Computed values

near-interface V_Si at SiO2/4H-SiC(11-20), 0.7 Å into the 4H-SiC from interface 1, at a site bonded to 3 C + 1 O
functional: r2SCAN
remark: one site in one model; one charge is only metastable; a lower electronic state wasn't relaxed; not converged with the cell's size; the same calculation in HSE06 missed its lab check
transition level above valence band of 4H-SiC (-3/-4): 3.18 eV